DFT results

We ran PET-OMAD-S+D3(BJ) (machine-learned potential) on CuAu-I-type GaSb0.5As0.5 ((100) in-plane biaxial strain of +0.75%) and found that its volume is 25 A^3/atom. When ordered Mg0.875Zn0.125O (space group P2/m, no. 10) ((010) in-plane biaxial strain of +1.5%) is calculated with DFT-PBE, the strain-induced change in total energy is 4.408 meV atom⁻¹ and the average of the two in-plane principal stresses (tension taken as positive) is 5.067 GPa. We ran DFT-r2SCAN on WTaFe2 (space group Fm-3m) and found that its theoretical bandgap energy is 0.0 eV. We ran EAM (force field) on Cu6AgCo (space group P4/mmm, no. 123) ((001) in-plane biaxial strain of -1%) and found that its strain-induced change in total energy is 0.724 meV atom⁻¹ and its average of the two in-plane principal stresses (tension taken as positive) is -0.966 GPa.